Computed values

| crystal | symmetry | case | functional | result | measured |
|---|---|---|---|---|---|
| B$_2$Co$_2$La | I4/mmm, No. 139 | -3% biaxial strain parallel to (001) | LDA | density of states within about 0.2 eV of the Fermi level 0.463 states/eV per atom; energy relative to the unstrained cell 24.43 meV/atom; mean in-plane stress, positive in tension -9.992 GPa | - |
| titanium digermanide | P6$_2$22, No. 180 | - | WC | computed band gap 0.00 eV | TiGe2 (Fddd): band gap = 0 eV (metallic, no gap) |
| HfPt$_4$ | I4/m, No. 87 | - | r2SCAN | density of states within about 0.2 eV of the Fermi level 0.917 states/eV per atom | - |
| CdTe$_4$Zn$_3$ | R3m, No. 160 | - | HSE06 | computed smallest direct gap 1.816 eV | - |